Simulation summary

Al₃CuAg (space group P3m1, No. 156) by DFT-PBE -> average DOS within approximately ±0.2 eV of the Fermi level 0.303 states/eV per atom
rammelsbergite (NiAs₂) (space group Pnnm, No. 58), (010) face, 8.6 Å film by DFT (r2SCAN) -> average DOS within approximately ±0.2 eV of the Fermi level 0.443 states/eV per atom